a mean-field microkinetic model on RPBE//rev-vdW-DF2 (worse than guessing on published processes) run on Ru-on-Ru(101̄5) thermal ALD with a Ru(C₆H₆)(η⁴-1,3-C6H8) half-cycle followed by the NH₃ half-cycle, doses: 10 Pa for 2 s then 100 Pa for 10 s, with 5 s purges, chd: 1,3-cyclohexadiene (remark: this model missed its lab check; every site acts as a step edge in the model; the precursor already loosens a ligand as it lands; the model has no sink for the precursor's carbon, so any that stays limits growth; self-limited growth; growth that counts as self-limited may still rise with the dose) finished: net Ru GPC at 400 °C = 2.1 atoms/nm²